Calculated properties

Q: What does HSE give for an oxygen–oxygen defect pair (O_i–O_i) in α-quartz O2Si in P3_221, #154 (charge -1, spin 1/2, about C1 symmetry, nucleus: O with 1 O at 1.31 Å and 1 Si at 2.03 Å, part of the defect and with the most spin)?
A: The ¹⁷O A_iso is -45.7 MHz, the ¹⁷O anisotropic HFCC A_aniso (A∥ = A_iso + 2A_aniso) is -91.0 MHz, the integrated spin magnetization in the atom's Voronoi volume is 0.514 electrons, the l = 0 projected spin population in the atom's PAW sphere is 0.009 electrons and the p-orbital spin population in the atom's PAW sphere is 0.430 electrons.

Q: What does DD-PBE0 on HSE06 geometries give for a nitrogen–aluminum defect pair (NO–AlHf) in monoclinic HfO2 (charge +3, spin 1/2, on the O site with 3 Hf at a mean 2.08 Å, about C1 symmetry, nucleus: O with 1 N at 1.30 Å and 2 Hf at 2.16 to 2.38 Å, 1.3 Å from the atom with the most spin)?
A: The ¹⁷O A_iso is -23.1 MHz, the ¹⁷O anisotropic HFCC A_aniso (A∥ = A_iso + 2A_aniso) is -42.3 MHz, the ¹⁷O CQ is -11.6 MHz and the integrated spin magnetization in the atom's Voronoi volume is 0.236 electrons.

Q: What does DD-PBE0 on HSE06 geometries give for interstitial H next to interstitial O in monoclinic ZrO2 in P21/c (charge 0, spin 1/2, about C1 symmetry, nucleus: O with 1 O at 2.04 Å, 3 Zr at 2.20 to 2.22 Å and 1 H at 2.31 Å, with the most spin) (remark: this charge is never the stable one)?
A: The ¹⁷O A_iso is -43.1 MHz, the ¹⁷O anisotropic HFCC A_aniso (A∥ = A_iso + 2A_aniso) is -110 MHz, the ¹⁷O CQ is -10.1 MHz and the integrated spin magnetization in the atom's Voronoi volume is 0.675 electrons.

Task: estimate the DD-PBE0 on HSE06 geometries result for a vacancy of Ge in alpha-quartz GeO2 in P3121 (charge -1, spin 1/2, about C1 symmetry, nucleus: O with 2 Ge at 1.73 to 1.91 Å, part of the defect, 3.87 Å from the atom with the most spin) (remark: this charge is never the stable one).
Answer: ¹⁷O A_iso 0.05 MHz, ¹⁷O anisotropic HFCC A_aniso (A∥ = A_iso + 2A_aniso) -0.16 MHz, ¹⁷O CQ -6.36 MHz and integrated spin magnetization in the atom's Voronoi volume 0.000 electrons

Q: What does HSE give for a silicon–nitrogen defect pair (SiIn–NO) in bixbyite In2O3 (charge +3, spin 1/2, on the In site with 6 O at a mean 2.19 Å, about C1 symmetry, nucleus: O with 1 N at 1.36 Å and 2 In at 2.31 to 2.35 Å, 1.36 Å from the atom with the most spin)?
A: The ¹⁷O A_iso is -21.4 MHz, the ¹⁷O anisotropic HFCC A_aniso (A∥ = A_iso + 2A_aniso) is -35.5 MHz, the ¹⁷O CQ is -11.4 MHz, the η_EFG is 0.75, the integrated spin magnetization in the atom's Voronoi volume is 0.196 electrons and the l = 0 projected spin population in the atom's PAW sphere is 0.004 electrons.

Task: estimate the r²SCAN on HSE06 geometries result for a zirconium dopant on an aluminum site (ZrAl) in sapphire (Al2O3) (charge -1, spin 1, about C3 symmetry, nucleus: O with 4 Al at 1.86 to 2.00 Å, 3.27 Å from the atom with the most spin, mean of 3 alike) (remark: in a test radical the isotropic part was over 25% off the all-electron value).
Answer: ¹⁷O A_iso -2.46 MHz and ¹⁷O anisotropic HFCC A_aniso (A∥ = A_iso + 2A_aniso) -0.50 MHz